Simulation summary

compound & symmetry & case & method & remark & result \\
\hline
SbCl3 & P6_3/mmc, no. 194 & - & r²SCAN+D4 & - & electron effective mass m* 1.30 m₀ \\
BaNbVO6 & Pc, no. 7 & - & r²SCAN & - & r2SCAN-calculated ε_inf 4.89 \\
TlPbCl3 & Cmcm & - & r²SCAN+rVV10 & - & crystallographic density Dx 5.74 g/cc; ΔE vs. competing phases 32 meV/atom; atomization energy per atom 3.22 eV per atom \\
Li2Mg3As3 & I-4m2 & - & r²SCAN & - & heat of formation -0.70 eV per atom \\
Sr2CaNiSi & P-6m2 & wavelength: 633, thickness: 10 & PBEsol, for the best-conducting or the mean polarisation & - & lowest plasmon energy for the most conductive or the average polarisation 5.24 eV \\
Rb2K2CdP2 & R-3m & - & r²SCAN+rVV10 & - & heat of formation -0.44 eV per atom \\
ScCrC2 & P63/mmc & - & r²SCAN, for the best-conducting or the mean polarisation & above a zero of ε1 at 1.44 eV that is too damped to count & lowest plasmon energy for the most conductive or the average polarisation 11.50 eV \\
Hf6OsBi2 & P-62m, no. 189 & - & r²SCAN, from the Fermi surface & - & ⟨ħω_p⟩ 3.33 eV \\
RbLaPdO3 & C2/m & - & HSE06 & - & theoretical Eg (direct) 2.55 eV \\
BaPd3As2 & P6/mmm, no. 191 & - & r²SCAN & - & crystallographic density Dx 8.25 g/cc; ΔE vs. competing phases 136 meV/atom; atomization energy per atom 3.98 eV per atom; density of states at the Fermi level 0.49 per eV per atom \\
ScZr & Pmmn, no. 59 & - & r²SCAN & - & average volume per atom 24.0 Å3/atom \\
cubic Rb2GeF6 & - & - & r²SCAN & - & crystallographic density Dx 3.86 g/cc; ΔE vs. competing phases -61 meV/atom; atomization energy per atom 4.18 eV per atom \\
CuNbCl6 & Cm & - & r²SCAN+D4 & - & average volume per atom 24.4 Å3/atom \\
Dy3Sc2S6 & C2/m, no. 12 & wavelength: 555, thickness: 200 & PBEsol, for the best-conducting or the mean polarisation & - & lowest plasmon energy for the most conductive or the average polarisation 1.98 eV \\
CsAuO2 & Cmcm, no. 63 & - & HSE06 & - & heat of formation -0.73 eV per atom \\
KAgI2 & Cmc2_1, no. 36 & gap: HSE06, wavelength: 589, thickness: 500 & an independent-particle absorption spectrum (r²SCAN+rVV10, shifted to HSE06's gap) & - & theoretical blueshift of the optical absorption onset from the electronic band gap 0.14 eV; 589 nm refractive index 2.06; Δn(589 nm) 0.028 \\